First-principles data

| Formula | Symmetry | System | Theory | Remark | Result |
|---|---|---|---|---|---|
| α-cristobalite SiO2(101) with 4.9 NH2 per nm² | - | etch step (*O)2SiF2 + HF(g) + H2O(g) → (*O)SiF3 + *OH + H2O(g) (HF breaking the Si-O back bond, with H2O as the proton's relay; once the site has reacted with 1 HF), 1.63 nm² cell | RPBE//r2SCAN+rVV10 | r2SCAN+rVV10 missed its lab check on barriers; the surface is metastable, as it has a lower form | activation barrier (from the adsorbed state) 1.70 eV; transition-state energy (relative to the separated reactants) 0.98 eV; reverse barrier (from the adsorbed products) 1.02 eV |
| NiSi2 | Fm-3m | Ca dopant on a Si site (Ca_Si) | r²SCAN | not checked against measurements | solution energy (against bulk Ca and bulk Si) 1.24 eV |
| regular O atom near the interface of SiO2 on Si0.75Ge0.25(001) strained to Si | - | 0.2 Å into the Si0.75Ge0.25 from interface 2, total charge +1, reaction: H in a bond of the channel → H on the interface's O | r2SCAN + harmonic transition-state theory | one path at one site in one model; more than one step, with one saddle converged; only H's modes are counted; no tunnelling; not checked against measurements | kinetic isotope effect on the forward rate, hydrogen over deuterium (at 125 °C) 2.6; kinetic isotope effect on the forward rate, hydrogen over deuterium (at 400 °C) 1.8; kinetic isotope effect on the reverse rate, hydrogen over deuterium (at 125 °C) 5.8; kinetic isotope effect on the reverse rate, hydrogen over deuterium (at 400 °C) 2.8 |
| bare (1-102)-oriented α-Al2O3 surface | - | etch step PF3(g) → F (on 1 Al) + PF2 (on 2 Al and 1 O) (PF3 breaking its P-F bond), computational cell spanning 1.22 nm² in the surface plane | r2SCAN+rVV10 | not checked against measurements | reaction energy (from the separated reactants to the product) -2.17 eV |
| clean Ru(0001) | - | band of the Ru-F stretch of F bonded to Mo and Ru (mixed with the antisymmetric Mo-F stretch of F bonded to Mo and Ru; 3 modes per cell) at the reacting site after the step MoF6 → MoF5* + F*, cell covering 1.0 square nanometres | r2SCAN+rVV10 | the product may have lower forms | mean length of the stretching bonds 2.174 Å; Cartesian force constant between the bond's two atoms (along the bond) 3.4 eV/Å²; share of the named motion in the band 47 % |
| wurtzite Al0.67Sc0.33N(0001) film sandwiched between two Mo(110) electrodes under short-circuit boundary conditions | - | 8 cation planes thick, ordered alloy with zigzag chains of the rarer cation, bcc Mo strained to fit the film, abrupt single-domain model, with Sc in place of all the outermost cations at its top interface, polarized away from the top interface | TASK on r2SCAN+rVV10 geometries | not checked against measurements; carriers spilled into the film in r2SCAN+rVV10, so barriers and fields reflect a pinned band edge, not the interface | shift of the top interface's electron barrier from the stoichiometric interface's -1.79 eV |
| the reaction Cu(dmap)2* → Cu(dmap)* + dmap* on Al-terminated θ-CuAl2(001) precovered with 16.4 H per nm² | - | 1.83 nm² cell, dmap: 1-dimethylamino-2-propoxide | harmonic transition-state theory on optB88-vdW//rev-vdW-DF2 | the same calculation in rev-vdW-DF2 missed its lab check on clean surfaces' barriers; the surface itself rearranges; the layer rearranges into a higher form than its reference, and a lower one may exist; may include a further rebuilding of the surface; may be too fast, as any rise to the separated fragments isn't counted | log10 of the reaction probability per collision from the gas (300 °C, if the layer doesn't block it) 0.0 |
| ordered Hf0.5Zr0.5O2 | Pc | Al–Y complex (Al_Hf–Y_Hf), polar orthorhombic phase, Hf and Zr in alternate (001) planes, charge -1, spin 1/2, about C1 symmetry, nucleus: O with 1 Zr at 2.06 Å, 1 Hf at 2.10 Å and 1 Y at 2.14 Å, 2.92 Å from the atom with the most spin | r2SCAN on HSE06 geometries | this charge is never the stable one; in a test radical the isotropic part was over 25% off the all-electron value | isotropic ¹⁷O hyperfine coupling a -5.47 MHz; axial ¹⁷O hyperfine coupling b (A∥ = a + 2b) -4.47 MHz |
| wurtzite ZnS with 41.7% Ca on the cation sublattice | - | unstressed, disorder represented by a single Zn28Ca20S48 quasirandom cell | r2SCAN+rVV10 | - | mean Born effective charge of Zn (perpendicular to c) 1.97 e; mean Born effective charge of Zn (along c) 1.97 e; mean Born effective charge of Ca (perpendicular to c) 2.11 e; mean Born effective charge of Ca (along c) 2.43 e; mean Born effective charge of S (perpendicular to c) -2.02 e; mean Born effective charge of S (along c) -2.16 e |
| gas-phase ligand exchange via proton transfer TaBr5 + HN(CH3)2 → Ta(N(CH3)2)Br4 + HBr | - | - | ωB97M-V//ωB97X-D3(BJ) | this method missed its lab check on transition metals' reaction enthalpies | reaction enthalpy at 298 K -6.7 kJ/mol; Gibbs energy of reaction at 100 °C and 1 bar -4.1 kJ/mol; Gibbs energy of reaction at 200 °C and 1 bar -3.3 kJ/mol; Gibbs energy of reaction at 300 °C and 1 bar -2.7 kJ/mol; Gibbs energy of reaction at 400 °C and 1 bar -2.2 kJ/mol |
| the reaction TaBr5* → TaBr4* + Br* on Al-terminated Al3Ta(110) precovered with 17.2 Al per nm² | - | 1.4 nm² cell | RPBE//rev-vdW-DF2 | the saddle has no imaginary mode on a rigid slab; the reactant is unbound in this method, so this means little | activation barrier from the adsorbed reactant 0.29 eV |
| wurtzite GaN | - | Fe–Li complex (Fe_Ga–Li_Ga), charge +1, spin 3, about Cs symmetry, nucleus: Li with 4 N at 1.97 to 2.20 Å, part of the defect, 3.09 Å from the atom with the most spin | HSE06 | may be spin-contaminated | isotropic ⁷Li hyperfine coupling a 1.07 MHz; axial ⁷Li hyperfine coupling b (A∥ = a + 2b) -0.41 MHz; quadrupole coupling eQVzz/h of ⁷Li 0.27 MHz; field-gradient asymmetry η 0.37; net spin on the atom (in its Voronoi cell) 0.066 electrons; net s spin on the atom (in its PAW sphere) 0.001 electrons |